First-principles data

- HfS4Zr (Pc): GGA-PBE (remark: doubtful: it includes the strain energy of another functional's geometry) mixing energy relative to ZrS2 and HfS2 in the Pca21 structure 0.158 meV per atom